Computed values

TM gives the (110) surface plane of CaF2-type iron disilicide (9.4 Å film) a calculated VBM–CBM gap of 0.00 eV. Experiment gives bulk FeSi2 (β, orthorhombic, Cmce) a band gap of 0.87 eV (298 K, direct). N12 predicts that the (11-20) surface plane of ordered Mg$_{0.25}$Zn$_{0.75}$Rh in R-3m (8.5 Å film) has a calculated VBM–CBM gap of 0.00 eV. r²SCAN+SOC predicts that the (001) surface plane of ZrGa$_2$Al$_3$ in C2/c (15.6 Å film) has a calculated VBM–CBM gap of 0.00 eV. DFT (LDA) gives the (100) surface plane of BaMg$_2$AuAg in I4mm (8.9 Å film) a calculated VBM–CBM gap of 0.00 eV. DFT-HSE06 gives ordered Mg$_{0.5}$Cd$_{0.5}$S in Cm a calculated VBM–CBM gap of 3.21 eV. HSE12s predicts that a (100) surface slab of Sc$_5$SiSe$_4$ (about 9 Å thick ({310} on the underlying cubic axes), with S for the outermost Se) has a calculated VBM–CBM gap of 0.00 eV. DFT-r2SCAN gives the (10-10) surface plane of Ti$_6$In$_2$N in P-3m1 (10.2 Å film) a calculated VBM–CBM gap of 0.00 eV. r²SCAN+rVV10 gives bismuth oxyselenide in I4/mmm a calculated VBM–CBM gap of 0.86 eV. HSE03 gives the (11-20) surface plane of MgPb$_2$S$_2$Se in P3m1 (10.1 Å film) a calculated VBM–CBM gap of 1.34 eV. DFT-HSE06 predicts that the (11-20) surface plane of ordered Li$_3$As$_{0.5}$Sb$_{0.5}$ in P-6m2 (9.0 Å film) has a calculated VBM–CBM gap of 1.35 eV. DFT-PBEsol predicts that La$_2$Ag$_4$AlCdIn$_2$ in P4mm has a calculated VBM–CBM gap of 0.00 eV. PBEsol+DMFT gives a (001) surface slab of Hf$_2$CoNi$_6$ (about 12 Å thick (on the ordered crystal's own axes), with Pd for the outermost Ni) a calculated VBM–CBM gap of 0.00 eV.